Calculated properties

Q: What does r²SCAN, for the best-conducting or the mean polarisation give for intermetallic MgPd2Sn in #139 (remark: above a zero of ε1 at 2.62 eV that is too damped to count)?
A: The lowest plasmon energy for the most conductive or the average polarisation is 15.02 eV.

Task: estimate the r²SCAN+rVV10, for the best-conducting or the mean polarisation result for ZrIrSn in P-62m (wavelength: 633, thickness: 10).
Answer: lowest plasmon energy for the most conductive or the average polarisation 17.40 eV

Task: estimate the r²SCAN, for the best-conducting or the mean polarisation result for yttrium nickel phosphide (YNiP) in #194.
Answer: lowest plasmon energy for the most conductive or the average polarisation 17.04 eV

Task: estimate the r²SCAN, for the best-conducting or the mean polarisation result for intermetallic Lu3MgPd4 in #229.
Answer: lowest plasmon energy for the most conductive or the average polarisation 12.33 eV

Q: What does r²SCAN, for the best-conducting or the mean polarisation give for intermetallic BaMg2Pb2 in #129?
A: The lowest plasmon energy for the most conductive or the average polarisation is 10.76 eV.

Q: What does r²SCAN+rVV10, for the best-conducting or the mean polarisation give for SbBr2 in #140?
A: The lowest plasmon energy for the most conductive or the average polarisation is 3.05 eV.

Q: What does r²SCAN, for the best-conducting or the mean polarisation give for intermetallic Cu8Sn in #139?
A: The lowest plasmon energy for the most conductive or the average polarisation is 12.42 eV.

Q: What does PBEsol, for the best-conducting or the mean polarisation give for Ba3Nb2O7 in I4/mmm (wavelength: 633, thickness: 200)?
A: The lowest plasmon energy for the most conductive or the average polarisation is 1.91 eV.

Task: estimate the r²SCAN, for the best-conducting or the mean polarisation result for intermetallic SrCd4 in #139.
Answer: lowest plasmon energy for the most conductive or the average polarisation 8.24 eV

Q: What does r²SCAN+rVV10, for the best-conducting or the mean polarisation give for TiBCl in #164?
A: The lowest plasmon energy for the most conductive or the average polarisation is 6.18 eV.

Task: estimate the r²SCAN, for the best-conducting or the mean polarisation result for barium aluminum germanide (BaAl2Ge2) in #139.
Answer: lowest plasmon energy for the most conductive or the average polarisation 12.19 eV

Task: estimate the r²SCAN+rVV10, for the best-conducting or the mean polarisation result for Hf2Zr2C3Cl2 in P-3m1.
Answer: lowest plasmon energy for the most conductive or the average polarisation 21.10 eV